Compound	Space group	Functional	Bulk modulus B0 [GPa]
CsCuTe4	P2_13	r2SCAN+rVV10	13
Ga2IrO6	P321	r2SCAN meta-GGA	204
MnPt2	I4/mmm	r2SCAN meta-GGA	203
VP (vanadium phosphide)	I4_1md	r2SCAN meta-GGA	187